Calculated properties

| Crystal | System | Method | Remark | Result |
|---|---|---|---|---|
| gas-phase dissociation GaCpCl2 → GaCpCl + Cl | - | B2GP-PLYP-D3(BJ)//ωB97X-D3(BJ) | not checked against measurements | bond dissociation energy at 0 K 4.15 eV |
| AlClI₃_ads → AlClI₂_ads + I_ads on aluminum-terminated Al₃Ti(110) | - | harmonic transition-state theory on rev-vdW-DF2 | this method missed its lab check on barriers; further bonds break past the saddle | log10 of the backward rate constant in s⁻¹ (300 °C, per site at unit coverages) 5.8 |
| Ce-substituted Pca2₁ ZrO₂, 6.25% of cation sites | (001) film, in-plane biaxial strain +3%, a single quasi-random Zr₃₀Ce₂O₆₄ configuration | r2SCAN | not checked against measurements | lattice constant a 5.464 Å; lattice constant b 5.251 Å; lattice constant c 5.047 Å |
| (Ga, Ta) co-doped anatase TiO₂ (1 Ga_Ti + 1 Ta_Ti in 16 f.u.) | lowest-energy configuration found, zero stress, space group Pmm2 | PBEsol | not checked against measurements | lowest zone-center optical phonon (48-atom cell, no LO-TO splitting) 65 cm-1; highest zone-center optical phonon (48-atom cell, no LO-TO splitting) 856 cm-1 |
| t-HfO₂:Ba (P42/nmc) with 3.12% Ba on the cation sublattice and 1.56% charge-compensating V_O on the O sublattice | epitaxial constraint: polar phase (001), biaxial strain +2%, orientation of lowest energy for this phase, 1 SQS, Hf₃₁BaO₆₃ | r²SCAN+rVV10 | the tetragonal cell is distorted, and is tetragonal only on average | mean Bader charge of Ba 1.55 e; mean Bader charge of Hf 2.73 e; mean Bader charge of O -1.37 e |
| amorphous InGaZnO₄ (a-InGaZnO₄) | O atom (bonded to 1 In and 3 Zn; 2.89 Å from the defect) at interstitial H (charge -1; as H on metal; nearest metals Zn at 1.7 Å, Zn at 1.7 Å, Ga at 2.8 Å, Zn at 3.4 Å and Ga at 3.5 Å) | LAK on r²SCAN geometries | such values missed their lab check; a learned potential made the glass; usually not the lowest form at this charge; includes a lasting rearrangement of the glass | quadrupole coupling C_Q of ¹⁷O -2.21 MHz |
| the bcc W(110) / about 10 Å of melt-quenched TiN / bcc W(110) junction | mean of 3 small samples, listed from the bottom up, close-packed rows parallel | r²SCAN + Landauer transport | this method missed its lab check on sharp joins of pure metals; a learned potential made the glass; the film is partly ordered | specific resistance 4.56 fΩ m² |
| H-covered Si(110) with one adatom bound to each topmost Si | etch step Cl2(g) → Cl (on a further H) + Cl (on the site's own Si and its neighbour Si), with the surface's Si-Si (the named bond) and Si-H parted, which frees HCl (the first reaction of Cl2 near the Si-Si chain bond of (*Si)(*SiH)SiCl2; once the site has reacted with 1 HCl), in-plane cell area of 1.25 nm² | transition-state theory on RPBE//r²SCAN+rVV10 | r2SCAN+rVV10 missed its lab check on barriers; another bond may react more easily | log10 of the rate of crossing the barrier in s⁻¹ (from the gas at 1 Torr, per free site, 25 °C) -9.6; log10 of the rate of crossing the barrier in s⁻¹ (from the gas at 1 Torr, per free site, 250 °C) -4.3; log10 of the rate of crossing the barrier in s⁻¹ (from the gas at 1 Torr, per free site, 600 °C) -1.4 |
| baddeleyite-type HfO₂ | Hᵢ-Al(Hf) associate, ground-state configuration in each charge state | DD-r²SCAN | not checked against measurements | lowest principal value of the elastic dipole (positive if it expands the crystal) (charge -2, Fermi level at the valence band top) -13.9 eV; middle principal value of the elastic dipole (positive if it expands the crystal) (charge -2, Fermi level at the valence band top) 0.8 eV; highest principal value of the elastic dipole (positive if it expands the crystal) (charge -2, Fermi level at the valence band top) 5.2 eV |
| polar Pca2_1 Hf₀.₅Zr₀.₅O₂(111) slab between the (0001) faces of two ruthenium electrodes shorted together | 6 cation planes thick, ordered alloy, hcp Ru strained to fit the film, abrupt single-domain model, polarization counted from cubic fluorite, with 1/4 O removed for each outermost cation at its top interface, polarized away from the top interface | r²SCAN+rVV10 | not checked against measurements | shift of the top interface's electron barrier from the stoichiometric interface's -0.14 eV |
| zinc blende BN | V(N)-Si(B) associate, charge -2, atom: Si with 3 B at 1.94 Å and 3 N at 2.04 Å, part of the defect | HSE06 ΔSCF on r²SCAN geometries | such values missed their lab check; the frozen core may make Si's shifts 10 to 20% too large | core-level Si 2p binding-energy shift (relative to Si on B's site at charge +1) -6.03 eV |
| β-Si3N4(0001) with 6.0 NH2 and 6.0 NH per nm² | Si atom (in ClHSi; bonded to H and Cl, and to 2 N of the surface) of the adsorbed product of the step N-H* + N-SiHCl2* → (N)2SiHCl* + HCl (earlier: SiHCl3 binds at N-H and loses Cl as HCl), coverage 0.67 per nm² | r²SCAN ΔSCF on r²SCAN+rVV10 geometries | its lab check passed, but had no case like this; the product may have lower forms | core-level Si 2p3/2 binding energy (from the vacuum level of the adsorbate-free surface, calibrated to one measured line) 105.46 eV; core-level Si 2p3/2 binding-energy shift (relative to the substrate's own line) 0.79 eV; initial-state part of the Si 2p3/2 shift (relative to the substrate's own line) 0.63 eV; final-state (screening) part of the Si 2p3/2 shift (relative to the substrate's own line) 0.16 eV |
| AlSb | Hᵢ, charge state -1, free-carrier scattering neglected, defect concentration 1 × 10²⁰ cm⁻³ | HSE06 (partly with r²SCAN force constants) + T-matrix and Boltzmann transport | the same calculation in r2SCAN missed its lab check on dopants that give free carriers; the defect's scattering is probably a little low; rough, as an atom is too loosely held to be harmonic | mean phonon-defect scattering rate from the force-constant change alone (0.5 THz) 0.039 ns⁻¹; mean phonon-defect scattering rate from the force-constant change alone (1 THz) 0.89 ns⁻¹; mean phonon-defect scattering rate from the force-constant change alone (1.5 THz) 22 ns⁻¹; mean phonon-defect scattering rate from the force-constant change alone (2 THz) 46 ns⁻¹; mean phonon-defect scattering rate from the force-constant change alone (3 THz) 55 ns⁻¹ |
| process CH₃I(g) + e⁻ → CH₂I(g) + H⁺(g) + 2e⁻ | - | B2GP-PLYP-D3(BJ)//ωB97X-D3(BJ) | this method's mean absolute error is over its lab check's limit | thermochemical threshold energy at 0 K 17.79 eV |
| gaseous Sc(SMe)3 | - | PBE0-D3(BJ) | - | dipole moment 1.82 D; HOMO energy -6.93 eV; computed HOMO-LUMO gap 4.89 eV; zero-point energy 305.2 kJ/mol; standard entropy at 298 K 484 J/(mol K); harmonic wavenumber of the strongest infrared band 445 cm-1 |
| Ru(0001) (clean surface) | tetrakis(dimethylamido)hafnium adsorbed on a full inhibitor layer of (dimethylamino)trimethylsilane (bound by SiMe3(NMe2) → SiC5H14N* + ½ H2; 1.9 per nm²), supercell area of 1.57 nm² | r²SCAN+rVV10 | - | shortest distance from the molecule's Hf to an inhibitor's H 3.33 Å; height of the precursor's Hf above the undisturbed layer's top heavy atom 2.7 Å; net Bader charge of the adsorbed molecule 0.01 e |